DFT results

crystal & system & method & remark & result \\
\hline
gaseous GaH3(thf)⁻ & doublet, in loosely held pieces, anion of: trihydrido(tetrahydrofuran)gallium & ωB97X-D3(BJ) & the ion is at best metastable & shortest gallium–hydrogen distance 1.621 Å; d(Ga–O) 4.974 Å \\
gaseous [GaH3]2 & - & PBE0-D3(BJ) & - & shortest Ga-H bond length (center to ligand) 1.538 Å; longest Ga–H distance from central atom to ligand 1.743 Å; IAO atomic charge at the Ga centre 0.39 e; q(Ga) of the central atom from Bader analysis 1.17 e; M–M distance, where M is the central atom 2.570 Å \\